{"formula": "monoclinic ZrO2", "sg": "P21/c", "case": "interstitial C, charge +1, spin 1/2, about C1 symmetry, nucleus: O with 4 Zr at 2.10 to 2.26 Å, 2.57 Å from the atom with the most spin", "xc": "HSE06", "remark": "this charge is never the stable one", "p contribution to the site's PAW-sphere spin magnetisation [electrons]": 0.012}
{"formula": "wurtzite ZnO", "sg": "P63mc", "case": "N on O's site next to N on O's site, charge -1, spin 1/2, about Cs symmetry, nucleus: O with 4 Zn at 1.96 to 2.02 Å, 3.22 Å from the atom with the most spin, mean of 2 alike", "xc": "HSE06", "p contribution to the site's PAW-sphere spin magnetisation [electrons]": 0.015}
{"formula": "hexagonal lanthanum sesquioxide", "sg": "P-3m1", "case": "substitutional N impurity at the O site adjacent to a La-site vacancy, charge +1, spin 1/2, on the O site with 4 La at a mean 2.39 Å, about C1 symmetry, nucleus: N with 2 O at 1.36 to 1.37 Å and 3 La at 2.96 to 3.26 Å, part of the defect and with the most spin", "xc": "HSE06", "p contribution to the site's PAW-sphere spin magnetisation [electrons]": 0.468}
{"formula": "monoclinic hafnium(IV) oxide", "sg": "P21/c", "case": "substitutional Mo impurity at the Hf site, charge -1, spin 3/2, about C1 symmetry, nucleus: O with 3 Hf at 2.08 to 2.13 Å, 2.69 Å from the atom with the most spin", "xc": "HSE06", "p contribution to the site's PAW-sphere spin magnetisation [electrons]": 0.025}
{"formula": "bixbyite diindium trioxide", "case": "substitutional Si impurity at the In site adjacent to the O self-interstitial, charge 0, spin 1/2, on the In site with 6 O at a mean 2.19 Å, about C1 symmetry, nucleus: O with 3 In at 2.07 to 2.25 Å and 1 O at 2.09 Å, part of the defect and with the most spin", "xc": "HSE06", "remark": "this charge is never the stable one", "p contribution to the site's PAW-sphere spin magnetisation [electrons]": 0.587}
{"formula": "rutile titanium(IV) oxide", "case": "substitutional Al impurity at the Ti site adjacent to an O-site vacancy, charge +2, spin 1/2, about C1 symmetry, nucleus: O with 3 Ti at 1.89 to 2.01 Å, 2.8 Å from the atom with the most spin, mean of 2 alike", "xc": "HSE06", "p contribution to the site's PAW-sphere spin magnetisation [electrons]": 0.016}
{"formula": "hexagonal gallium mononitride", "case": "substitutional Cu impurity at the Ga site, charge +1, spin 3/2, about C3v symmetry, nucleus: N with 1 Cu at 1.96 Å and 3 Ga at 1.97 Å, 1.96 Å from the atom with the most spin", "xc": "HSE06", "p contribution to the site's PAW-sphere spin magnetisation [electrons]": 0.301}
{"formula": "quartz (silicon(IV) oxide)", "sg": "P3221", "case": "substitutional F impurity at the O site adjacent to a substitutional F impurity at the O site, charge -1, spin 1/2, about C1 symmetry, nucleus: O with 2 Si at 1.60 to 1.61 Å, 3.31 Å from the atom with the most spin", "xc": "HSE06", "remark": "this charge is never the stable one", "p contribution to the site's PAW-sphere spin magnetisation [electrons]": 0.008}
{"formula": "β-trisilicon tetranitride", "case": "substitutional Ge impurity at the Si site adjacent to the H interstitial, charge 0, spin 1/2, about Cs symmetry, nucleus: N with 3 Si at 1.74 Å, 3.61 Å from the atom with the most spin", "xc": "HSE06", "remark": "this charge is never the stable one", "p contribution to the site's PAW-sphere spin magnetisation [electrons]": 0.010}
{"formula": "HfSiO4", "sg": "I41/amd", "case": "Si on Hf's site, charge +1, spin 1/2, about C1 symmetry, nucleus: O with 1 Si at 1.63 Å and 2 Hf at 2.13 to 2.23 Å, 2.67 Å from the atom with the most spin", "xc": "HSE06", "remark": "a lower, rearranged state exists", "p contribution to the site's PAW-sphere spin magnetisation [electrons]": 0.036}
{"formula": "alpha-aluminum(III) oxide", "sg": "R-3c", "case": "N interstitial, charge +1, spin 1, about C1 symmetry, nucleus: O with 4 Al at 1.87 to 1.99 Å, 2.47 Å from the atom with the most spin", "xc": "HSE06", "remark": "a lower, rearranged state exists; the ground state is unsure", "p contribution to the site's PAW-sphere spin magnetisation [electrons]": 0.038}
{"formula": "alpha-quartz GeO2", "sg": "P3121", "case": "vacancy of O next to a vacancy of O, charge +1, spin 1/2, about C1 symmetry, nucleus: O with 2 Ge at 1.73 to 1.78 Å, 1.78 Å from the atom with the most spin, the higher in isotropic coupling's size of 2 such", "xc": "HSE06", "remark": "this charge is never the stable one", "p contribution to the site's PAW-sphere spin magnetisation [electrons]": 0.032}
{"formula": "hafnium zirconate (HfZrO4)", "sg": "Pc", "case": "O self-interstitial adjacent to the O self-interstitial, polar orthorhombic phase, Hf and Zr in alternate (001) planes, charge -1, spin 1/2, about C1 symmetry, nucleus: O with 1 Zr at 2.06 Å and 2 Hf at 2.07 to 2.18 Å, 2.55 Å from the atom with the most spin", "xc": "HSE06", "remark": "this charge is never the stable one", "p contribution to the site's PAW-sphere spin magnetisation [electrons]": 0.022}
{"formula": "B1 magnesium monoxide", "case": "substitutional C impurity at the O site, charge -1, spin 1/2, about D3d symmetry, nucleus: O with 6 Mg at 2.07 to 2.17 Å, 3.02 Å from the atom with the most spin, mean of 6 alike", "xc": "HSE06", "p contribution to the site's PAW-sphere spin magnetisation [electrons]": 0.017}
{"formula": "sinoite (disilicon dinitride oxide)", "case": "substitutional P impurity at the Si site, charge -2, spin 1/2, about C1 symmetry, nucleus: N with 2 Si at 1.72 Å and 1 P at 1.76 Å, 1.76 Å from the atom with the most spin", "xc": "HSE06", "remark": "this charge is never the stable one", "p contribution to the site's PAW-sphere spin magnetisation [electrons]": 0.027}
{"formula": "indium gallium zinc oxide (InGaZnO4)", "sg": "P2/m", "case": "substitutional Os impurity at the Ga site, Ga and Zn ordered in rows, charge +2, spin 1/2, about Cs symmetry, nucleus: O with 1 Os at 1.82 Å, 1 Ga at 2.01 Å and 1 Zn at 2.15 Å, 1.82 Å from the atom with the most spin, mean of 2 alike", "xc": "HSE06", "p contribution to the site's PAW-sphere spin magnetisation [electrons]": 0.077}
{"formula": "wurtzite AlN", "sg": "P63mc", "case": "P on Al's site, charge +1, spin 1/2, about Cs symmetry, nucleus: N with 1 P at 1.75 Å and 3 Al at 1.93 to 1.96 Å, 1.75 Å from the atom with the most spin", "xc": "HSE06", "remark": "this charge is never the stable one", "p contribution to the site's PAW-sphere spin magnetisation [electrons]": 0.038}